Computed values

product complex of the gas-phase ligand exchange Ti(N(CH3)2)2Cl2 + AlCl3 → Ti(N(CH3)2)Cl3 + Al(N(CH3)2)Cl2, singlet | ωB97X-D3(BJ) | ΔS(298 K, 1 bar) relative to separated reactants: -204.9 J/(mol K) | Hirshfeld charge of the first reactant fragment: 0.15 e
complex of Sn(N(CH₃)₂)3(CH₃O) with HN(CH₃)₂ formed in the gas-phase protolysis of Sn(N(CH₃)₂)4 by CH₃OH, singlet | ωB97X-D3(BJ) | ΔS(298 K, 1 bar) relative to separated reactants: -162.2 J/(mol K) | Hirshfeld charge of the first reactant fragment: 0.14 e
the reactant complex of the gas-phase oxidative addition Cu(hfac) + SiH2Cl2 → CuH(SiHCl2)(hfac), singlet; hfac: hexafluoroacetylacetonate | ωB97X-D3(BJ) | ΔS(298 K, 1 bar) relative to separated reactants: -157.4 J/(mol K) | r(Cu–Cl) for the extra bond linking the two reactants: 2.24 angstrom | Cu-Cl MBO (additional reactant–reactant bond): 0.49 | Hirshfeld charge of the first reactant fragment: -0.12 e
gas-phase adduct of In(CH₃)F₂ with HF preceding protonolysis to InF₃ and CH₄, singlet | ωB97X-D3(BJ) | ΔS(298 K, 1 bar) relative to separated reactants: -123.3 J/(mol K) | r(F–H) for the extra bond linking the two reactants: 1.43 angstrom | F-H MBO (additional reactant–reactant bond): 0.21 | Hirshfeld charge of the first reactant fragment: 0.02 e
reactant complex of the gas-phase abstraction Pt(acac)2 + Cl → Pt(CH3C(O)CHC(CH2)O)(acac) + HCl, doublet; acac: acetylacetonate | ωB97X-D3(BJ) | ΔS(298 K, 1 bar) relative to separated reactants: -118.5 J/(mol K) | r(Pt–Cl) for the extra bond linking the two reactants: 2.46 angstrom | Pt-Cl MBO (additional reactant–reactant bond): 0.72 | Hirshfeld charge of the first reactant fragment: 0.37 e | α minus β electron population on the first reactant's atoms: 0.62
the reactant complex of the gas-phase protolysis Co(tmeda)Cl2 + CH3CH(CH3)OH → Co(CH3CH(CH3)O)(tmeda)Cl + HCl, quartet; tmeda: tetramethylethylenediamine | ωB97X-D3(BJ) | ΔS(298 K, 1 bar) relative to separated reactants: -184.3 J/(mol K) | Hirshfeld charge of the first reactant fragment: -0.08 e | α minus β electron population on the first reactant's atoms: 2.97
reactant complex of the gas-phase ligand exchange AlH(CH3)2 + Si(CH3)3(N(CH3)2) → AlH(N(CH3)2)(CH3) + Si(CH3)4, singlet | ωB97X-D3(BJ) | ΔS(298 K, 1 bar) relative to separated reactants: -212.4 J/(mol K) | Hirshfeld charge of the first reactant fragment: -0.32 e
reactant adduct in the vapor-phase ligand-exchange step TiH₃I + AlH₃ → TiH₄ + AlH₂I, singlet | ωB97X-D3(BJ) | ΔS(298 K, 1 bar) relative to separated reactants: -145.3 J/(mol K) | r(Ti–Al) for the extra bond linking the two reactants: 2.46 angstrom | Ti-Al MBO (additional reactant–reactant bond): 0.62 | r(Ti–H) for the extra bond linking the two reactants: 1.94 angstrom | Ti-H MBO (additional reactant–reactant bond): 0.32 | r(H–Al) for the extra bond linking the two reactants: 1.68 angstrom
reactant complex (RC) of the silylation YCl₃(g) + SiHCl₃(g) → Y(SiCl₃)Cl₂(g) + HCl(g), singlet | ωB97X-D3(BJ) | ΔS(298 K, 1 bar) relative to separated reactants: -160.7 J/(mol K) | r(Y-Cl) for the shorter additional inter-reactant bond: 2.90 angstrom | Mayer BO (Y-Cl, shorter additional reactant–reactant bond): 0.24 | Y–Cl bond length for the longer additional bond between the two reactants: 2.91 angstrom | Y-Cl Mayer bond index for the longer of the additional bonds between the reactant fragments: 0.24 | Hirshfeld charge of the first reactant fragment: -0.37 e
reactant complex of the gas-phase protolysis NbH3Cp2 + HCOOH → NbH3(HCOO)Cp + CpH, singlet | ωB97X-D3(BJ) | ΔS(298 K, 1 bar) relative to separated reactants: -152.4 J/(mol K) | Hirshfeld charge of the first reactant fragment: 0.06 e
product complex for the gas-phase ligand-exchange reaction Si(CH₃)(OCH₃)₃ + Al(CH₃)₃ → Si(CH₃)₂(OCH₃)₂ + Al(CH₃O)(CH₃)₂, singlet | ωB97X-D3(BJ) | ΔS(298 K, 1 bar) relative to separated reactants: -194.4 J/(mol K) | r(O–Al) for the extra bond linking the two reactants: 1.95 angstrom | O-Al MBO (additional reactant–reactant bond): 0.46 | Hirshfeld charge of the first reactant fragment: 0.05 e
reactant adduct in the vapor-phase ligand-exchange step Al(CH₃)₂Cl + SiH(CH₃)₃ → AlH(CH₃)₂ + SiCl(CH₃)₃, singlet | ωB97X-D3(BJ) | ΔS(298 K, 1 bar) relative to separated reactants: -153.4 J/(mol K) | r(Al–Si) for the extra bond linking the two reactants: 3.18 angstrom | Al-Si MBO (additional reactant–reactant bond): 0.12 | Hirshfeld charge of the first reactant fragment: -0.17 e
the reactant complex of the gas-phase protolysis MoO(NH2)3Cl + NH3 → MoO(NH2)4 + HCl, singlet | ωB97X-D3(BJ) | ΔS(298 K, 1 bar) relative to separated reactants: -137.8 J/(mol K) | Hirshfeld charge of the first reactant fragment: -0.18 e
the product complex of the gas-phase ligand exchange IrCl(CO)3 + Al(N(CH3)2)3 → Ir(N(CH3)2)(CO)3 + Al(N(CH3)2)2Cl, singlet | ωB97X-D3(BJ) | ΔS(298 K, 1 bar) relative to separated reactants: -219.8 J/(mol K) | r(Ir–N) for the extra bond linking the two reactants: 2.16 angstrom | Ir-N MBO (additional reactant–reactant bond): 0.40 | Hirshfeld charge of the first reactant fragment: -0.10 e
gas-phase adduct of Mo(CO)₅ with HBr preceding oxidative addition to form MoHBr(CO)₅, singlet | ωB97X-D3(BJ) | ΔS(298 K, 1 bar) relative to separated reactants: -114.8 J/(mol K) | Hirshfeld charge of the first reactant fragment: -0.20 e
the reactant complex of the gas-phase insertion MoOCl4 + SiHCl → MoO(SiHCl2)Cl3, singlet | ωB97X-D3(BJ) | ΔS(298 K, 1 bar) relative to separated reactants: -164.7 J/(mol K) | r(Mo–H) for the extra bond linking the two reactants: 1.79 angstrom | Mo-H MBO (additional reactant–reactant bond): 0.50 | Hirshfeld charge of the first reactant fragment: -0.06 e
the product complex of the gas-phase protolysis RhF6 + CH3C(O)OH → Rh(CH3C(O)O)F5 + HF, quartet | ωB97X-D3(BJ) | ΔS(298 K, 1 bar) relative to separated reactants: -127.5 J/(mol K) | Hirshfeld charge of the first reactant fragment: -0.44 e | α minus β electron population on the first reactant's atoms: 2.02
gas-phase complex formed between TaBr₅ and CH₃CH(CH₃)OH before protolysis releases HBr and leaves Ta(CH₃CH(CH₃)O)Br₄, singlet | ωB97X-D3(BJ) | ΔS(298 K, 1 bar) relative to separated reactants: -166.6 J/(mol K) | Hirshfeld charge of the first reactant fragment: -0.24 e
intermediate of the gas-phase ligand exchange Sc(N(CH3)2)3 + AlCl3 → Sc(N(CH3)2)2Cl + Al(N(CH3)2)Cl2, singlet, with both the old and the new bonds | ωB97X-D3(BJ) | ΔS(298 K, 1 bar) relative to separated reactants: -184.4 J/(mol K) | Hirshfeld charge of the first reactant fragment: 0.14 e
gas-phase adduct of RhCl(CO)₂ with SiHCl₃ preceding oxidative addition to form RhH(SiCl₃)Cl(CO)₂, singlet | ωB97X-D3(BJ) | ΔS(298 K, 1 bar) relative to separated reactants: -165.4 J/(mol K) | r(Rh–Cl) for the extra bond linking the two reactants: 2.46 angstrom | Rh-Cl MBO (additional reactant–reactant bond): 0.36 | Hirshfeld charge of the first reactant fragment: -0.14 e
reactant complex of the gas-phase oxidative addition Ru(acac)2(CO) + CH3OH → RuH(CH3O)(acac)2(CO), singlet; acac: acetylacetonate | ωB97X-D3(BJ) | ΔS(298 K, 1 bar) relative to separated reactants: -151.5 J/(mol K) | Hirshfeld charge of the first reactant fragment: -0.18 e
product complex for the gas-phase ligand-exchange reaction SiBr₄ + In(CH₃)₃ → SiBr₃CH₃ + In(CH₃)₂Br, singlet | ωB97X-D3(BJ) | ΔS(298 K, 1 bar) relative to separated reactants: -164.6 J/(mol K) | r(Br–In) for the extra bond linking the two reactants: 2.97 angstrom | Br-In MBO (additional reactant–reactant bond): 0.21 | Hirshfeld charge of the first reactant fragment: -0.12 e
product complex for the gas-phase ligand-exchange reaction Al(CH₃)₂Cl + SnCl₄ → Al(CH₃)Cl₂ + Sn(CH₃)Cl₃, singlet | ωB97X-D3(BJ) | ΔS(298 K, 1 bar) relative to separated reactants: -166.3 J/(mol K) | r(Al–Cl) for the extra bond linking the two reactants: 2.36 angstrom | Al-Cl MBO (additional reactant–reactant bond): 0.54 | Hirshfeld charge of the first reactant fragment: 0.02 e
product complex of the gas-phase protolysis MoO2(acac)2 + HCl → MoO2(acac)Cl + Hacac, singlet; Hacac: acetylacetone (enol), acac: acetylacetonate | ωB97X-D3(BJ) | ΔS(298 K, 1 bar) relative to separated reactants: -132.5 J/(mol K) | Hirshfeld charge of the first reactant fragment: 0.11 e